DFT results

Task: estimate the r2SCAN on HSE06 geometries result for Lu on the Hf site in polar orthorhombic HfO2 [Pca2_1, #29] (charge +1, spin 1, about C1 symmetry, nucleus: Hf with 7 O at 2.05 to 2.21 Å, 2.16 Å from the atom with the most spin) (remark: a lower, rearranged state exists; the electron may be partly the host's own).
Answer: spin-up minus spin-down electron count in the atom's Voronoi cell -0.016 electrons

Task: estimate the r2SCAN + T-matrix and Boltzmann transport result for Cr on C's site in C [Fd-3m] (charge -1, 1 unpaired electron, no free-carrier scattering, 1e20 defects/cm³) (remark: this method missed its lab check on dopants that give free carriers; leaves out scattering by the defect's spin or reorientation; rough, as its electronic state depends on the k-points).
Answer: lattice thermal conductivity at 300 K with defect scattering from the mass difference only 698 W/m·K and lattice thermal conductivity at 300 K with defect scattering from force-constant changes only 795 W/m·K

Task: estimate the PBE0-D3(BJ) on r2SCAN+rVV10 geometries result for the reaction B-C + HBr → B-Br + H-C of one molecule with one B-C bond in amorphous SiBCN containing 8 atomic percent hydrogen (modeled as Si28B24N54C8H10) (one 1.72 Å bond chosen for a low-energy saddle point, first shell 1 N + 2 C around the attacked B and 4 B around the leaving C, whose remaining bonds make angles of 87°, 109° and 119° with that bond) (remark: the glass is a bond-switching model; this glass's gap and easiest reactions may be those of defects; the molecule splits at another bond first).
Answer: calculated cell bandgap at the Γ point after the reaction 3.70 eV

Task: estimate the r2SCAN+rVV10 result for the initially clean (010) facet of α-phase MoO3 with HF adsorbed to a surface density of 7.0 × 10¹⁴ molecules/cm² (in-plane supercell area: 1.29 nm2) (remark: a rebuilt layer, which a real surface needn't reach; from a provisional projection; the slab may be too thin).
Answer: ICOHP_avg,before of retained O–Mo back bonds for surface O that ends up bonded to 1 added H -5.21 eV and final-state average ICOHP of the unbroken back bonds to Mo of surface O atoms having 1 added H neighbours -5.04 eV

Q: What does GGA-PBEsol give for antipolar orthorhombic (Pbca) Hf0.25Zr0.75O2 doped with 12.5 cat.% Gd, charge-compensated by oxygen vacancies on 3.12% of the O sites (0 GPa, Zr21Hf7Gd4O62 quasirandom supercell, single configuration) (remark: not checked against measurements; the polar phase is strongly distorted; a more distorted form of the stress-free polar phase is lower)?
A: The relative energy (polar Pca2_1 phase = 0) is -20.8 meV per formula unit.

Q: What does optB88-vdW on rev-vdW-DF2 geometries give for an ordered monolayer of the carboxylic acid C3H6O2 (R-COOH → RCOO* + H*, R = ethyl, H* on a surface anion) on uncovered (10-10) surface of hexagonal wurtzite-type ZnO (4.47 molecules/nm², 3 per cell) (remark: not checked against measurements)?
A: The per-molecule reaction energy ΔEr (from the uncoated surface and gaseous reactant, ΔEr < 0 favorable) is -2.26 eV.

Q: What does rev-vdW-DF2//r2SCAN+rVV10 give for clean NiO(100) with adsorbed O3 (molecularly adsorbed at 0.73 per nm²) (remark: not checked against measurements; the gap nearly closes, so it's sensitive to the cell and method; no Hubbard U)?
A: The adsorption energy E_ads (negative = exothermic) is -2.27 eV.

Task: estimate the HSE result for a Ca–Mn defect pair (Ca_Ga–Mn_Ga) in hexagonal GaN (μ_tot(q = +1) = 2 μB, μ_tot(q = 0) = 3 μB) (remark: such barriers missed their lab check, and real ones can be far lower).
Answer: Eb (Marcus), electron capture, q = +1 0.99 eV, hole capture barrier Eb (classical, CCD, initial charge state q = 0) 0.02 eV and Marcus barrier height for hole trapping at the defect with charge 0 0.01 eV

Q: What does r2SCAN+rVV10 give for the band of the bend of CH bonded to two C (mixed with the C-C stretch of CH bonded to two C; antisymmetric deformation of CH3 bonded to C; the highest in wavenumber of 7 such; one mode per cell) at the reacting site after the step O-H* + Hf(MeCp)2Me(OMe) → O-Hf(MeCp)2(OMe)* + CH4 on α-Al2O3(0001) (hydroxylated, bridging OH: 15.3 nm⁻²) (slab model with a cell area of 1.4 nm²) (remark: such values missed their lab check in r2SCAN+rVV10; the product may have lower forms)?
A: The ν̃_harm is 1422 cm-1.

Task: estimate the r²SCAN result for an O atom (bonded to 3 Zn; 4.00 Å from the defect) at an O vacancy with two H 3.6 and 3.9 Å away (charge +2; as one H on metal and a hydroxyl; the missing O was bonded to 1 In and 3 Zn; the metals nearest to the vacant site are Zn at 1.7 Å, Zn at 2.2 Å, Zn at 2.2 Å, In at 2.5 Å and Zn at 3.0 Å) in amorphous In-Ga-Zn oxide (In:Ga:Zn = 2:1:3) (remark: such values missed their lab check; a learned potential made the glass).
Answer: C_Q (e²qQ/h) of ¹⁷O -2.03 MHz and ηQ 0.72

Task: estimate the r2SCAN on r2SCAN+rVV10 geometries result for 2H-MoS2 (P63/mmc) with Ta on 3.12% of the Mo sites (5.8×10²⁰ cm⁻³) (bulk layered crystal, periodic array of neutral dopants, at the undoped r2SCAN+rVV10 lattice, no spin-orbit coupling) (remark: not checked against measurements).
Answer: doping-induced valence band edge shift (aligned at the host cores) 0.059 eV, unfolded weight at the valence band edge Ev 96 %, tantalum character of the valence band edge 2.1 %, CBM shift upon doping, with host-core alignment 0.026 eV, Bloch character retained by the conduction band edge 97 % and Ta character of the CBM 0.3 %

Q: What does optB88-vdW//rev-vdW-DF2 give for Si3H8 on Si-terminated NbSi2(10-12) with 6.5 Br atoms per nm² preadsorbed (periodic surface cell of 1.53 square nanometres) (remark: the same calculation in rev-vdW-DF2 missed its lab check on clean surfaces; the surface itself rearranges; an adsorbed state may be short-lived; it may split as it lands; it binds differently on the clean surface)?
A: The E_ads − E_ads(clean surface), positive if weaker is 0.54 eV.

Q: What does PBEsol (partly with r2SCAN force constants) + T-matrix and Boltzmann transport give for interstitial Cu in zinc-blende GaSb [F-43m] (charge +1, no free-carrier scattering, 1e20 defects/cm³) (remark: the same calculation in r2SCAN missed its lab check on dopants that give free carriers; the defect's scattering is probably a little low; the host's gap nearly or wholly closes in this functional)?
A: The lattice thermal conductivity at 300 K with defect scattering from force-constant changes only (defect mass neglected) is 21.7 W/m·K.

Task: estimate the r²SCAN result for dissolved Nb in TaSi2 [P6222] (rich limits set by the pure elements or spontaneous vacancies, ignoring other compounds) (remark: this method missed its lab check; this route is in doubt).
Answer: equilibrium Ea for Ta-vacancy-assisted diffusion from the ground-state site, Ta-rich 9.08 eV and Si-rich equilibrium activation enthalpy of diffusion via V_Ta, with its most stable site as the zero of energy 7.70 eV

Task: estimate the r2SCAN+rVV10 result for Pt(MeCp)Me3 adsorbed on bare RuAl(110) (molecularly adsorbed at 1.00 per nm²) (remark: partly dissociated, with a bond stretched by over 18%; at best metastable, as a reacted form is lower in r2SCAN+rVV10).
Answer: surface preparation energy (distortion to the adsorption geometry) 0.45 eV

Task: estimate the B3LYP-D4/C-PCM with no outer waters result for [Cu(C2H3O3)(H2O)] in aqueous solution (distorted T-shaped, singlet, ligand bound by 1 alcohol OH and 1 carboxyl O, protonated at coordinated alcohol O; ligand, in any protonation state: glycolate).
Answer: Cu–O(carboxyl) distance 1.911 Å, Cu–OH_alcohol distance to the ligand 2.402 Å and Cu–Ow bond distance 1.941 Å

Q: What does HSE06 ΔSCF on r2SCAN+rVV10 geometries give for a Cl atom (bonded to Hf, and to 2 La of the surface) of intact adsorbed HfCl4 on La2O3(0001) (hexagonal phase, clean surface) (areal coverage of 0.83 per square nanometer) (remark: not checked against measurements; a little less sure, as it converged slowly)?
A: The ΔBE(Cl 2p3/2) vs. Cl bonded to Hf in HfCl4(g) is -2.73 eV.

Q: What does r²SCAN give for an O atom (bonded to 2 Ga and 1 Zn; 3.43 Å from the defect) at an O vacancy with one H 4.2 Å away (charge -1; as H on metal; the missing O was bonded to 4 Zn; the metals nearest to the vacant site are Zn at 1.5 Å, Zn at 1.7 Å, In at 2.1 Å, Zn at 2.7 Å and Zn at 3.3 Å) in amorphous In-Ga-Zn oxide (In:Ga:Zn = 1:1:4) (remark: such values missed their lab check; a learned potential made the glass; it may ionize in a larger cell; metals trap two of the electrons, and in HSE06 such forms are almost never as stable as charge +1)?
A: The C_Q (e²qQ/h) of ¹⁷O is 4.94 MHz and the ηQ is 0.59.

Task: estimate the RPBE on rescaled r2SCAN geometries result for a free-standing 0.39 nm thick (101) film of Ta2Si [I4/mcm] (6 atomic layers, both faces Ta-terminated and cut 0.34 Å above the next Si layer, 300 K, current along [010]) (remark: not checked against measurements).
Answer: conductance per unit width in the ballistic limit 3.42 G₀/nm, G_ballistic/A 0.671 ×10¹⁵ S/m², ballistic conductance per unit area relative to bulk 1.67 and conductivity normalised by its bulk value at the same constant τ 1.71

Task: estimate the rev-vdW-DF2 result for the band of the symmetric C-H stretch of CH3 bonded to Ir (one mode per cell) at the reacting site after the step SiMe3* → SiMe2* + Me* (earlier: SiMe3(NMe2) dissociates at its bond to NMe2) on Ir(111) (clean) (slab model with a cell area of 1.0 nm²) (remark: such values missed their lab check in r2SCAN+rVV10; the product may have lower forms).
Answer: ν̃_harm 2917 cm-1

Q: What does PBEsol ΔSCF on r2SCAN geometries give for a vacancy of P next to interstitial H in zinc-blende GaP [F-43m] (charge 0, atom: Ga with 1 H at 1.90 Å and 3 P at 2.32 to 2.41 Å, 1.9 Å from the defect) (remark: such values missed their lab check, which had only other elements; one k-point can split like atoms by about 0.3 eV)?
A: The Ga 2p binding energy shift with respect to the pristine bulk is 0.29 eV.

Task: estimate the ωB97M-V/C-PCM//B3LYP-D4 result for the reaction in water of the H2F3⁻ anion with the silicon nitride model compound Si(NHSiH3)2(NH2)-NHSiH3 to break the Si–N bond (3 added explicit waters, c(etchant) = 1 mol/L, along the associative path) (remark: this method missed its lab check).
Answer: complexation free energy at 25 °C (reactant complex minus separated reactants) 12.2 kJ mol⁻¹, Gibbs energy of activation Δ‡G for TS1 measured from the isolated reactants (formation of the Si-F bond, 25 °C) 36.3 kJ mol⁻¹, ΔG(INT1, adduct) at 25 °C relative to separated reactants -27.1 kJ mol⁻¹, free energy of the second transition state (2 hydrogen transfers) with respect to the isolated reactants at 25 °C 15.8 kJ mol⁻¹, Gibbs free energy of the second intermediate (adduct) relative to the separated reactants at 25 °C -3.6 kJ mol⁻¹ and ΔG(INT3, adduct) vs. separated reactants at 25 °C -7.4 kJ mol⁻¹

Task: estimate the PBE0-D3(BJ)/SMD//B3LYP-D4 result for the aqueous wet-etch step in which two HF together break the Si-O bond of the SiO2 model Si(OSiH3)(OH)F-OSiH3 (associative mechanism, 3 additional explicit waters, preformed etchant complex at 1 mol/L) (remark: this method missed its lab check; the change with temperature is unreliable).
Answer: base-10 logarithm of the per-bond Eyring rate in s⁻¹ at 80 °C and a pre-associated etchant concentration of 1 mol L⁻¹ 3.1

Q: What does r2SCAN-D4//ωB97X-D3(BJ) give for the gas-phase ion-pair formation e⁻ + W(vtms)(CO)4 → W(vtms)(CO)3⁻ (rearranged) + CO⁺ + e⁻ (vtms: vinyltrimethylsilane) (remark: not checked against measurements)?
A: The thermochemical threshold at 0 K is 13.91 eV.

Task: estimate the r2SCAN+rVV10 result for the etch step (*O)SiF3 + HF(g) + H2O(g) → *OH + H2O(g) + SiF4(g) (HF breaking the last Si-O back bond, with H2O as the proton's relay) on hydroxylated (101) face of α-cristobalite (SiO2) bearing 4.9 Q³ silanols per nm² (lateral cell size: 1.63 nm²).
Answer: ZPE contribution to E_coads of both molecules before reaction 0.19 eV and ΔZPE of reaction (isolated reactants to isolated products) 0.06 eV

Task: estimate the DD-RSH-CAM result for Er on Bi's site in rhombohedral Bi2Te3 [R-3m].
Answer: d_min(Er–Te), q = 0 3.10 Å and Er dopant offset from the lattice site at q = 0 0.16 Å

Task: estimate the r2SCAN with half a core hole result for an O atom (neighbours Ga at 1.85 Å (which has 4 O), Zn at 1.99 Å (4 O), In at 2.10 Å (5 O); 2.66 Å from the defect) at an O vacancy (charge 0; the missing O was bonded to 1 In, 1 Ga and 2 Zn; nearest metals Ga at 1.5 Å, Zn at 1.5 Å, Zn at 2.3 Å, In at 2.7 Å and Ga at 3.4 Å) in amorphous multicomponent oxide with In, Ga and Zn cations in a mole ratio of 1:3:2 (remark: such values missed their lab check; a learned potential made the glass).
Answer: change in oxygen K-edge X-ray absorption onset energy from that of the same atom without the defect 0.11 eV and centre-of-gravity shift of the O K-edge absorption spectrum with respect to the same atom in the defect-free cell -0.10 eV

Task: estimate the harmonic transition-state theory on rev-vdW-DF2 result for MoNF5* + H* → MoNF4* + HF* on the Mo/N-terminated β-Mo2N(001) surface (remark: this method missed its lab check on barriers; the program warned about an electronic state; the path's real top is probably higher; only an estimate, as no saddle converged).
Answer: log10(kf/s⁻¹) at 200 °C, per site at unit coverages -1.5, log10(kf/s⁻¹) at 300 °C, per site at unit coverages 1.0, log10(kf/s⁻¹) at 400 °C, per site at unit coverages 2.8 and log10 of the site-normalized backward rate constant in s⁻¹ at unit coverages, 300 °C 1.2

Task: estimate the r²SCAN result for Hf substituting for Ti in amorphous Ru50Ti50 (mean of the per-site values) (remark: not checked against measurements; a learned potential made the glass; only 1 site gave a value).
Answer: substitutional energy with respect to bulk hafnium and bulk titanium 0.31 eV

Q: What does RPBE//rev-vdW-DF2 give for SiH3 on the Si-terminated RhSi(011) surface (MnP type, axes b < a < c) with a precoverage of 12.6 Si per nm² (periodic surface cell of 1.58 square nanometres) (remark: the same calculation in rev-vdW-DF2 missed its lab check on clean surfaces; an adsorbed state may be short-lived; the search may have missed a lower arrangement of the layer)?
A: The E_ads − E_ads(clean surface), positive if weaker is 0.26 eV.

Q: What does BEEF-vdW on rev-vdW-DF2 geometries give for an ordered monolayer of the thiol C12H10S (R-SH → RS* + ½ H2, R = biphenyl-4-yl) on bare Ni(111) (3.85 molecules per nm², 2 per cell) (remark: this kind of calculation missed its lab check; such changes were mostly too negative)?
A: The work function shift ΔΦ on coating is -1.29 eV.

Task: estimate the GGA-PBEsol result for the band of the C-C stretch of CH bonded to two C and Pt (mixed with the bend of CH bonded to two C and Pt; the 2nd highest in wavenumber of 3 such; 2 modes per cell) at the reacting site after the step Pt(MeCp)Me3 → Pt(MeCp)Me2* + Me* on Ru(0001) surface with a (2×2) overlayer of O in hcp hollows at 0.25 ML coverage (slab model with a cell area of 1.0 nm²) (remark: such values missed their lab check in r2SCAN+rVV10; the product may have lower forms).
Answer: harmonic band position averaged over modes with intensities as weights 1334 cm-1